B2GP-PLYP-D3(BJ)//ωB97X-D3(BJ) predicts that the gas-phase dissociation Nb(NtBu)(NEt2)2 → Nb(NtBu)(NEt2) + NEt2 (remark: not checked against measurements; a ground state's spin is unsure) has a bond cleavage energy at 0 K of 4.09 eV. r²SCAN+rVV10 gives Pca2_1 HfO2:(La,Gd) with 3.12% La and 3.12% Gd on the cation sublattice and 1.56% charge-compensating V_O on the O sublattice (zero stress, one Hf30LaGdO63 SQS supercell, coherent switching, oxygen moving across the cation planes, Pbcm pathway) (remark: not checked against measurements) a polarisation switching barrier of 151.9 meV per formula unit, an energy of the switched state referenced to the as-built state, dopants staying on the same sites of -4.3 meV per formula unit and a P_s along c (ΔP/2) of 66.1 μC/cm2. ωB97M-V/SMD//B3LYP-D4 predicts that the aqueous cleavage of the Si-N bond of Si(OH)2-NH in the ring Si(OH)2NH(SiH2NH)2 (a cluster model of silicon nitride) by HF with H3O⁺ (with 3 extra water molecules treated explicitly, 1 mol L⁻¹ preassembled etchant, via an associative pathway) (remark: this method missed its lab check; no saddle was found, so a constrained structure stands in for it) has a ΔG‡ for Si-N bond cleavage via TS3 measured from the separated reactants at 25 °C of -23.7 kJ/mol. optB88-vdW//rev-vdW-DF2 predicts that the surface reaction CH3C(O)O* + O* ⟶ CH2C(O)O* + OH* on the Ni(111) slab (remark: the same calculation in rev-vdW-DF2 missed its lab check; the barrier may be too low, as DFT didn't follow the whole path) has an E_act vs. separately adsorbed reactants of 1.49 eV. harmonic transition-state theory on optB88-vdW//rev-vdW-DF2 gives the surface reaction CH3OH* + F* ⟶ CH3O* + HF* on the Ir(211) slab (remark: the same calculation in rev-vdW-DF2 missed its lab check on barriers; the saddle is mainly another motion than the bond's breaking) a log10 of the forward rate constant in site⁻¹ s⁻¹ at 200 °C and unit coverages of 9.4, a log10 of the forward rate constant in site⁻¹ s⁻¹ at 300 °C and unit coverages of 9.7, a log10 of the forward rate constant in site⁻¹ s⁻¹ at 400 °C and unit coverages of 10.0 and a log10 of the backward rate constant in site⁻¹ s⁻¹ at 300 °C and unit coverages of 9.4. a mean-field microkinetic model on RPBE//rev-vdW-DF2 (worse than guessing on published processes) predicts that Ru grown on Ru(10-15) by thermal ALD from alternating Ru(C6H6)(chd) and HCOOH pulses (doses: 10 Pa for 2 s then 100 Pa for 10 s, with 5 s purges, chd: 1,3-cyclohexadiene) (remark: this model missed its lab check; every site acts as a step edge in the model; the precursor already loosens a ligand as it lands; the model has no sink for the precursor's carbon, so any that stays limits growth; no growth of Ru; that may be false, as this functional puts deposition too far uphill) has a net areal density of Ru atoms added per cycle at 100 °C of 0.074 atoms/nm². harmonic transition-state theory on optB88-vdW//rev-vdW-DF2 gives the surface reaction Si2H6(ads) → 2 SiH3(ads) on the Si-terminated (210) face of TiSi (lattice parameters b < c < a) (remark: the same calculation in rev-vdW-DF2 missed its lab check on barriers) a log10 of the backward rate constant in site⁻¹ s⁻¹ at 300 °C and unit coverages of 8.2 and a common logarithm of the reaction probability per molecule striking the surface from the gas at 300 °C of 0.0. CCSD(T)//ωB97X-D3(BJ) predicts that the Ta(OH)2 + OH dissociation channel of the isolated Ta(OH)3 molecule (remark: not checked against measurements; a ground state's spin is unsure) has a bond cleavage energy at 0 K of 5.27 eV. PBEsol gives aluminum-doped HfO2, antipolar orthorhombic phase (Pbca), 6.25% of cation sites doped, 1.56% of oxygen sites vacant as compensation (film constrained in plane to the (111) net of the polar phase, biaxially strained by -1%, own lowest-energy orientation, alloy modeled by one Hf30Al2O63 SQS) (remark: not checked against measurements) an energy relative to the polar orthorhombic Pca2_1 film of -3.6 meV per formula unit. r²SCAN+rVV10//rev-vdW-DF2 predicts that CH2CHCH2 adsorbed on the SiCl-precovered (8.5 nm⁻²), Co/Si-terminated CoSi(100) surface (A = 1.17 nm²) (remark: the same calculation in rev-vdW-DF2 missed its lab check on clean surfaces; the energy of spin polarization is rev-vdW-DF2's; the program warned about an electronic state; an adsorbed state may be short-lived; the search may have missed a lower arrangement of the layer; the slab's lower magnetic state isn't used) has a formation energy relative to CH4(g) and H2(g) of 4.61 eV. optB88-vdW//rev-vdW-DF2 gives CH2CH2OH adsorbed on Mo(110) (remark: the same calculation in rev-vdW-DF2 missed its lab check) a formation energy w.r.t. CH4(g) + H2O(g) + H2(g) of 0.89 eV. rev-vdW-DF2 with HSE06 band edges gives the point defect Sn_As in monoclinic arsenic telluride (4i lattice site bonded to 6 Te, mean bond length 2.87 Å, formation energies referenced to the elements in their standard phases) (remark: not checked against measurements) a defect formation energy at mid-gap of -0.16 eV and a q minimizing the formation energy E_f(q) at E_F = E_g/2 above the VBM of 1 e. HSE06 on r²SCAN geometries predicts that an O atom (bonded to 1 In and 2 Ga; 3.39 Å from the defect) at interstitial H (charge +1; as a hydroxyl; nearest metals Ga at 2.4 Å, In at 2.7 Å, In at 2.7 Å, Ga at 2.9 Å and Ga at 3.1 Å) in non-crystalline In–Ga–Zn oxide with [In]:[Ga]:[Zn] = 4:1:1 (remark: such values missed their lab check; a learned potential made the glass) has a ¹⁷O QCC (C_Q) of 4.74 MHz. r²SCAN+rVV10//rev-vdW-DF2 predicts that cyclo-[CH(SiI3)CHCHCHCH] on Si-terminated NbSi2(10-12) (remark: the same calculation in rev-vdW-DF2 missed its lab check on binding energies) has a Gibbs adsorption energy within the harmonic approximation at 200 °C and 10 Pa of -0.12 eV, a Gibbs adsorption energy within the harmonic approximation at 300 °C and 10 Pa of 0.21 eV and a Gibbs adsorption energy within the harmonic approximation at 400 °C and 10 Pa of 0.54 eV. r²SCAN+rVV10 predicts that Ca-Hf co-doped wurtzite AlN with 16.7% Ca and 16.7% Hf on the cation sites ((0001) thin film under +1% biaxial strain, one quasirandom Al32Ca8Hf8N48 supercell) (remark: this method missed its lab check) has an ε_∞,⊥ of 4.96 and an electronic contribution-only relative permittivity ε_∞,33, 3 ∥ c of 5.14. HSE06 predicts that Rh on Hf's site in monoclinic HfO2 [P21/c] (net spin 1 μB at charge -2 and 0 μB at charge -3, in a metastable form at charge -3) has a trap level E_t − E_v (3−/2−) of 4.74 eV and a trap depth E_c − E_t (3−/2−) of 0.98 eV. HSE06 on r²SCAN+rVV10 geometries predicts that (La, Li) co-doped anatase TiO2 (1 La_Ti + 1 Li_i in 8 f.u.) (lowest-energy config. found, stress σ = 0) (remark: the same calculation in r2SCAN+rVV10 missed its lab check; the rutile cell is partly reconstructed; these methods wrongly put other TiO2 phases below rutile) has an energy difference ΔE relative to the rutile structure of -69.3 meV per formula unit. PBE0-D3(BJ)/SMD//B3LYP-D4 predicts that H2PO4⁻-assisted hydrolysis of the Si–O bond in SiF3-OSi(OH)3 (SiO2 cluster model) in aqueous solution (associative pathway, 3 additional explicit waters, etchant concentration 1 mol/L) (remark: this method missed its lab check; in ωB97M-V/SMD it lies below a neighboring minimum, so is no barrier from that side) has a ΔG of TS2 vs. separated reactants (H transfer, 25 °C) of -16.5 kJ/mol and a relative Gibbs energy of the third transition state (hydrogen transfer, 25 °C, separated reactants = 0) of 12.6 kJ/mol. ωB97X-D3(BJ) predicts that the complex of NiHCl with AlH2Cl formed when NiCl2 and AlH3 exchange ligands in the gas phase (S = 1) has a MBO of the extra Cl–Al bond between the two reactants of 0.81, a Hirshfeld fragment charge (first reactant) of -0.04 e and a net spin population on the first reactant fragment of 1.79. PBEsol on r²SCAN+rVV10 geometries gives a SrRuO3/t-KNbO3 (P4mm)/SrRuO3 (001) junction with RuO2-terminated electrodes at zero bias (short circuit) (ferroelectric thickness 17 cation layers, KO terminal planes, cubic perovskite SrRuO3 contacts strained to match the film, ideally abrupt interfaces, one domain) (remark: the same calculation in HSE06 missed its lab check; sensitive to spin; a band edge may be pinned at the Fermi level) an electron SBH at the interface on the tail side of the polarization vector of 0.89 eV, a Φ_n (P pointing toward the interface) of 0.06 eV, an E_F − E_V at the interface that the polarisation points away from of 0.66 eV and an E_F − E_V at the interface that the polarisation points towards of 1.48 eV. PBE0-D3(BJ)//ωB97X-D3(BJ) gives the Mo(OH)2 + OH dissociation channel of the isolated Mo(OH)3 molecule (remark: not checked against measurements) a bond cleavage energy at 0 K of 4.35 eV. RPBE//r²SCAN+rVV10 predicts that the reaction N-H* + MoCl5 → N-MoCl4* + HCl (first ligand exchange) on beta-Si3N4 (0001) surface, 6.0 NH2/nm² + 6.0 NH/nm² (surface supercell of 1.50 nm²) (remark: r2SCAN+rVV10 missed its lab check on barriers; a lower path may exist; includes a rearrangement after desorption) has a max(E_j − E_i) over all states i and later states j of the reaction path, including the desorbed state of 0.65 eV. B2GP-PLYP-D3(BJ)//ωB97X-D3(BJ) predicts that the gas-phase dissociative electron attachment e⁻ + CdCl2 → CdCl⁻ + Cl (remark: not checked against measurements) has an E_th (thermochemical, 0 K) of 1.45 eV. r2SCAN predicts that an In atom (neighbours O at 2.11, 2.12, 2.17, 2.19 and 2.30 Å; nearest metal In at 3.17 Å; 7.27 Å from the defect) at an O vacancy holding one H (charge 0; as H on metal; the missing O was bonded to 2 In and 2 Zn; nearest metals In at 2.0 Å, Zn at 2.1 Å, In at 2.2 Å, Zn at 2.3 Å and Zn at 3.0 Å) in amorphous indium zinc oxide with an atomic In:Zn ratio of 1:1 (remark: a learned potential made the glass; it may ionize in a larger cell; this form is never the stable one in HSE06) has a local s spin magnetization inside the PAW sphere of 0.004 electrons, a p contribution to the atom's net spin in its projector augmented-wave (PAW) sphere of 0.002 electrons and a net spin of d character in the atom's projector augmented-wave sphere of 0.000 electrons. LC-ωPBE-D3(BJ)/SMD//B3LYP-D4 gives the Si-N bond-breaking step in wet etching of hydrogen-rich nitride or polysilazane by aqueous OH⁻ (cluster model SiH2(NH2)-NHSiH3) (associative pathway, 3 additional explicit waters, etchant concentration 1 mol/L) (remark: this method missed its lab check; ωB97M-V's Si-N barriers are far below those from measured etch rates) a Gibbs free energy barrier at 25 °C (largest rise from the reactants or any preceding minimum) of 54.4 kJ/mol and a decadic logarithm of the Eyring–Polanyi rate per bond in s⁻¹ at 25 °C with etchant at 1 mol dm⁻³ of 3.3. PBEsol on r²SCAN+rVV10 geometries gives a freestanding (01-12)-oriented α-Al2O3 (corundum structure, R-3c) film 7 cation layers thick (orientation given in the axes of a 4.8 × 4.8 × 13.0 Å cell, both faces clean) (remark: not checked against measurements) an E_surf (mean of both faces) of 2.22 J/m^2, an energy relative to the bulk α (corundum, R-3c) phase of 482.0 meV per cation and an absolute difference in E_vac between the top and bottom surfaces of 1.78 eV. LAK on r²SCAN geometries gives an O atom (bonded to 2 In and 2 Zn; 3.65 Å from the defect) at an O vacancy holding one H (charge -1; as H on metal; the missing O was bonded to 1 Ga and 2 Zn; nearest metals In at 1.6 Å, In at 1.8 Å, Zn at 1.9 Å, Zn at 3.5 Å and In at 3.6 Å) in amorphous In-Ga-Zn oxide (In:Ga:Zn = 5:1:3) (remark: such values missed their lab check; a learned potential made the glass; it may ionize in a larger cell; metals trap two of the electrons, and in HSE06 such forms are almost never as stable as charge +1) a ¹⁷O QCC (C_Q) of 0.73 MHz. r2SCAN predicts that an O atom (bonded to 3 In and 1 Zn; 3.32 Å from the defect) at interstitial H (charge -1; as H on metal; nearest metals Zn at 1.6 Å, In at 2.1 Å, In at 2.9 Å, In at 3.0 Å and In at 3.1 Å) in non-crystalline In–Ga–Zn oxide with [In]:[Ga]:[Zn] = 4:2:3 (remark: such values missed their lab check; a learned potential made the glass; usually not the lowest form at this charge) has a ¹⁷O QCC (C_Q) of 2.21 MHz and a quadrupolar asymmetry parameter η_Q of 0.08. r2SCAN gives an O atom (of a hydroxyl; neighbours In at 2.14 Å (which has 6 O), In at 2.25 Å (6 O), In at 2.27 Å (6 O); H at 0.995 Å; 0.99 Å from the defect) at an O vacancy holding two H (charge +2; as one H on metal and a hydroxyl; the missing O was bonded to 1 In and 2 Ga; nearest metals In at 1.8 Å, Ga at 1.8 Å, Ga at 2.7 Å, Ga at 2.9 Å and Ga at 3.5 Å) in amorphous In-Ga oxide (In:Ga = 3:1) (remark: such values missed their lab check; a learned potential made the glass) a ¹⁷O QCC (C_Q) of -4.51 MHz and a quadrupolar asymmetry parameter η_Q of 0.49. r2SCAN gives 90° Shockley partial dislocation with an K interstitial in silicon [Fd-3m] (Burgers vector 1/6⟨112⟩, line along ⟨110⟩, glide plane (111), core structure: glide set, with the double-period reconstruction, one defect per 15.4 Å of line) (remark: not checked against measurements) a +1/-1 charge-state transition energy in the bulk crystal, away from the dislocation, referenced to the bulk valence band edge of 0.56 eV. r²SCAN+rVV10//rev-vdW-DF2 gives MoOCl2* → MoOCl* + Cl* on the Si-terminated Mo5Si3(110) surface (remark: the same calculation in rev-vdW-DF2 missed its lab check; the barrier may be too low, as DFT didn't follow the whole path; the saddle is mainly another motion than the bond's breaking) a forward activation barrier from the adsorbed reactant of 0.92 eV. ωB97X-D3(BJ) gives gaseous PH(iPr)⁺ (singlet, rearranged, cation of: hydrido(isopropyl)phosphorus) an energy of zero-point vibrations of 2.787 eV.